Within r2SCAN, the neutral B_i defect in SrCo2N2 (space group I4/mcm) (calculated in a cell of 30 atoms) is found to have a largest displacement magnitude among host-lattice atoms of 0.687 Å.

The neutral Vac_N defect (site 7 of 8) in SnGeSi4N8 (space group Pm) (calculated in a cell of 28 atoms) was studied in r2SCAN, where its largest displacement magnitude among host-lattice atoms equals 0.177 Å.

A neutral Cs vacancy in Cs2AuBi (space group Cmcm) (32-atom cell) was studied in r2SCAN, where its largest displacement magnitude among host-lattice atoms equals 0.673 Å.

Within r2SCAN, a neutral C interstitial in Hf2SnSb3 (space group P-4m2) (24-atom cell) is found to have a largest displacement magnitude among host-lattice atoms of 0.169 Å.

The neutral Vac_I defect (site 2 of 2) in K2ScTlI6 (space group R3) (calculated in a cell of 30 atoms) was studied in PBEsol, where its largest displacement magnitude among host-lattice atoms equals 1.805 Å.

Within r2SCAN, the neutral Li_i defect in ScInAl2N4 (space group P3m1) (calculated in a cell of 32 atoms) is found to have a largest displacement magnitude among host-lattice atoms of 0.106 Å.

Within r2SCAN, the neutral B_i defect in Zr7TiN8 (space group P4/mmm) (calculated in a cell of 32 atoms) is found to have a largest displacement magnitude among host-lattice atoms of 1.444 Å.

Within PBEsol, the neutral C_i defect in Hf3Co4Ge4 (space group Immm) (calculated in a cell of 33 atoms) is found to have a largest displacement magnitude among host-lattice atoms of 0.451 Å.

The neutral N_i defect in MnPt7Ge2Bi2 (space group I4/mmm) (calculated in a cell of 24 atoms) was studied in r2SCAN, where its largest displacement magnitude among host-lattice atoms equals 0.804 Å.

The neutral Cu_i defect in NaSnGaF6 (space group P312) (calculated in a cell of 27 atoms) was studied in HSE06, where its largest displacement magnitude among host-lattice atoms equals 0.966 Å.

The neutral F_i defect in AuAsO3 (space group C2/m) (calculated in a cell of 30 atoms) was studied in r2SCAN, where its largest displacement magnitude among host-lattice atoms equals 0.164 Å.

Within r2SCAN, a neutral S vacancy (next to 1 Cu) in Ba2Cu2HfS5 (space group C2/m) (30-atom cell) is found to have a largest displacement magnitude among host-lattice atoms of 0.629 Å.

The neutral Se_i defect in Ca5Se4Te (space group I4/m) (calculated in a cell of 30 atoms) was studied in r2SCAN, where its largest displacement magnitude among host-lattice atoms equals 1.114 Å.

Within r2SCAN, the neutral C_i defect in Ti4GeC2P (space group P-6m2) (calculated in a cell of 32 atoms) is found to have a largest displacement magnitude among host-lattice atoms of 0.095 Å.

Within PBEsol, a neutral B interstitial in Sr2RuRhSi2 (space group P-4m2) (24-atom cell) is found to have a largest displacement magnitude among host-lattice atoms of 1.219 Å.

The neutral Vac_O defect (5-fold site) in Ca2IrO4 (space group Cmmm) (calculated in a cell of 28 atoms) was studied in r2SCAN, where its largest displacement magnitude among host-lattice atoms equals 0.253 Å.

Within r²SCAN+D3(BJ), the neutral O_i defect in In8Te3Se4S (space group Pm) (calculated in a cell of 32 atoms) is found to have a largest displacement magnitude among host-lattice atoms of 0.490 Å.

The neutral O_i defect in TaCo4Ag (space group F-43m) (calculated in a cell of 24 atoms) was studied in r2SCAN, where its largest displacement magnitude among host-lattice atoms equals 0.414 Å.

Within r2SCAN, the neutral O_i defect in MgAu4CuAl2 (space group R-3m) (calculated in a cell of 32 atoms) is found to have a largest displacement magnitude among host-lattice atoms of 0.775 Å.

Within r2SCAN, a neutral Cs vacancy (next to 1 As) in Cs4AsI (space group R-3m) (24-atom cell) is found to have a largest displacement magnitude among host-lattice atoms of 0.276 Å.

Within r2SCAN, a neutral N interstitial in Ni7Sn (space group Fm-3m) (32-atom cell) is found to have a largest displacement magnitude among host-lattice atoms of 0.081 Å.

Within r2SCAN, the neutral Ga_i defect in AuGa5Te8 (space group C2) (calculated in a cell of 56 atoms) is found to have a largest displacement magnitude among host-lattice atoms of 0.251 Å.

The neutral Ge_i defect in Sr2AgGe2 (space group C2/m) (calculated in a cell of 30 atoms) was studied in PBEsol, where its largest displacement magnitude among host-lattice atoms equals 0.455 Å.

Within PBEsol, the neutral Vac_Au defect (site 4 of 4) in Au4InSi (space group P-1) (calculated in a cell of 36 atoms) is found to have a largest displacement magnitude among host-lattice atoms of 0.774 Å.

Within r2SCAN, the neutral H_i defect in YAg6Al4 (space group P-6m2) (calculated in a cell of 33 atoms) is found to have a largest displacement magnitude among host-lattice atoms of 0.134 Å.

Within r2SCAN, a neutral As interstitial in In4PAs2Sb (space group I-4) (32-atom cell) is found to have a largest displacement magnitude among host-lattice atoms of 1.500 Å.

The neutral C_i defect in Pd3Al (space group I4/mcm) (calculated in a cell of 32 atoms) was studied in r2SCAN, where its largest displacement magnitude among host-lattice atoms equals 0.206 Å.

Within r2SCAN, the neutral Vac_Mg defect (site 3 of 3) in Mg5Au4Ge (space group P4/mmm) (calculated in a cell of 40 atoms) is found to have a largest displacement magnitude among host-lattice atoms of 0.282 Å.

Within r2SCAN, the neutral N_i defect in Ta3Ti2VC6 (space group P-1) (calculated in a cell of 24 atoms) is found to have a largest displacement magnitude among host-lattice atoms of 0.366 Å.

The neutral C_i defect in Cr8Co (space group I4/mmm) (calculated in a cell of 27 atoms) was studied in PBEsol, where its largest displacement magnitude among host-lattice atoms equals 0.380 Å.

Within r2SCAN, the neutral Co_i defect in CaCoF5 (space group C2/c) (calculated in a cell of 28 atoms) (remark: not the ground state) is found to have a largest displacement magnitude among host-lattice atoms of 0.349 Å.

A neutral Se interstitial in Rb2PdSe2 (space group Immm) (35-atom cell) was studied in r2SCAN, where its largest displacement magnitude among host-lattice atoms equals 1.126 Å.